| formula | space group | case | theory | remark | result |
|---|---|---|---|---|---|
| chlorine-terminated Ge(001)-2×1 surface | - | reaction Sn (second layer) + Ge (top layer) → Sn (top layer) + Ge (second layer) (direct exchange between the top two layers; the two bonded atoms swap places directly, with no adatom or vacancy to help), 2.56 nm² simulation cell | transition-state theory on rev-vdW-DF2//r2SCAN+rVV10 | not checked against measurements; a structure isn't fully relaxed | base-10 logarithm of the barrier-crossing rate constant in s⁻¹ at 300 °C 1.3; base-10 logarithm of the barrier-crossing rate constant in s⁻¹ at 400 °C 3.2; base-10 logarithm of the barrier-crossing rate constant in s⁻¹ at 500 °C 4.6 |
| MgAl2O4 spinel | Fd-3m | Ir on Mg's site | G0W0@r2SCAN + r2SCAN relaxation energies | spin-orbit coupling matters here, and is left out; less sure for a partly filled d or f shell; an unsure finite-size correction; the host's gap may be too narrow; not converged with the cell's size; not checked against measurements | (3+/2+) charge transition level above the VBM 1.71 eV; (2-/3-) charge transition level above the VBM 7.38 eV |
| theta-TaN | - | nitrogen vacancy neighboring carbon at the nitrogen position, most stable configuration on the diffusion path | RPBE | a rival form or path lies close; a doubtful electronic state; not checked against measurements | lowest eigenvalue of the elastic dipole tensor (positive for lattice expansion) 0.1 eV; intermediate eigenvalue of the elastic dipole tensor (positive for lattice expansion) 1.5 eV; elastic dipole tensor, max. principal value (> 0 for expansion) 5.1 eV |
| amorphous mixed oxide of indium, gallium and zinc in the atomic proportions 5:1:3 | - | O atom (neighbours Ga at 1.82 Å (which has 3 O), Ga at 1.83 Å (4 O), Zn at 2.08 Å (5 O); 3.19 Å from the defect) at an O vacancy holding one H (charge 0; as H on metal; the missing O was bonded to 1 Ga and 2 Zn; nearest metals Zn at 1.6 Å, Zn at 2.0 Å, Ga at 2.3 Å, In at 3.1 Å and Ga at 3.4 Å) | DFT (r2SCAN) | a learned potential made the glass; it may ionize in a larger cell; this form is never the stable one in HSE06 | s contribution to the local spin moment in the PAW sphere 0.006 electrons; α minus β p-electron population in the atom's PAW sphere 0.041 electrons |
| monoclinic HfO2 | - | copper interstitial defect neighboring strontium at the hafnium position, charge 0, spin 1/2, about C1 symmetry, nucleus: O with 1 Cu at 1.92 Å and 3 Hf at 2.13 to 2.20 Å, 1.92 Å from the atom with the most spin | hybrid DFT (HSE06) | - | net p-electron spin within the atom's projector augmented-wave sphere 0.079 electrons |
| amorphous Si3N4 surface bearing 4.3 fluorine atoms and 4.3 NH groups per square nanometer | - | etch step (*N)3SiF + H(g) → (*N)2SiF• + *NH (H• breaking the Si-N back bond, from the N side), before the step the site Si has bonds of 1.58 (to F) and 1.73, 1.77 and 1.80 Å (to N), of which the 1.73 Å one breaks, 1.16 nm² slab cell | r2SCAN+rVV10 | one patch of a glass that a learned potential made; one site of one small amorphous model; the surface is metastable, as it has a lower form | E_HOMO − E_vac of the slab before reaction -6.24 eV; lowest unoccupied orbital energy of the initial slab on the absolute vacuum scale -2.20 eV |
| amorphous Ga-Zn oxide (Ga:Zn = 5:1) | - | O atom (neighbours Ga at 1.84 Å (which has 4 O), Ga at 1.87 Å (4 O), Ga at 1.97 Å (5 O); 3.14 Å from the defect) at an O vacancy (charge +2; the missing O was bonded to 3 Ga; nearest metals Ga at 1.5 Å, Ga at 2.0 Å, Ga at 2.8 Å, Ga at 3.0 Å and Ga at 3.4 Å), 1 eV broadening, energy scale calibrated to ZnO's measured peak | LAK with a full core hole on r2SCAN geometries | such values missed their lab check; a learned potential made the glass | O K-edge XANES onset energy at σ = 0.25 Mb 532.90 eV; E_centroid (O K-edge XAS, 528–548 eV) 538.80 eV; 1st peak energy in O K-XANES (of 3 peaks) 534.5 eV; position of the 2nd of 3 oxygen K-edge absorption peaks 536.3 eV; O K-edge XAS peak energy E_peak (3rd of 3) 537.8 eV |
| AlN(10-10) surface with one NH2 bonded to each topmost Al atom and one H to each topmost N atom | - | reaction N-AlMe2* + H → N-AlMe(CH2)* + H2 (hydrogen abstraction by a radical; following N-H* + AlMe3 → N-AlMe2* + CH4; the grafted Al is bonded to one N and one NH2 of the surface), computational cell spanning 0.93 nm^2 | r2SCAN+rVV10 | not checked against measurements | E_a (from the adsorbed state) 0.32 eV |
| Ta2N | P-31m | B migration by the interstitial mechanism, at rest B takes a site of N and pushes that atom out | PBEsol on rescaled r2SCAN geometries | not checked against measurements; the lowest interstitial has a host atom off its site, which may take a high barrier to reach; in the undisturbed crystal it would dissolve less, bind to vacancies more strongly and perhaps move faster; reaching this path from the most stable site may cost more | classical energy barrier to three-dimensional migration (no ZPE) 3.50 eV; ZPE-corrected 3D migration barrier (ZPE from r2SCAN) 3.45 eV |
| hafnon (HfSiO4) | - | antimony at the hafnium position, μ_tot(q = -2) = 1 μB, μ_tot(q = -3) = 0 μB | HISS | one charge is never the lowest (negative U); a lower electronic state was found; such values missed their lab check | E_opt (vertical), electron photoionization to the conduction band from charge -3 3.75 eV; vertical emission energy for recombination of a valence band hole with the defect in charge state -3 4.46 eV |
| F2 adsorbed on Si0.5Ge0.5(100), with OH on each dimer's Si and H on its Ge, on alternate sides of the row | - | coverage 0.82 per nm², reacted: split into 2 × F (on Si), 1 F-F bond opened | HSE06-D3//r2SCAN+rVV10 | not checked against measurements; one random arrangement of the alloy | adsorption energy of the reacted state relative to the gas-phase molecule (negative if exothermic) -7.84 eV |
| gaseous MnCp(CO)2(OH2)⁺ | - | doublet, cation of: aquadicarbonyl(cyclopentadienyl)manganese | r2SCAN-D4//ωB97X-D3(BJ) | - | E_el(sextet) − E_el(doublet) 1.28 eV; electronic energy of the quartet relative to the doublet 0.82 eV |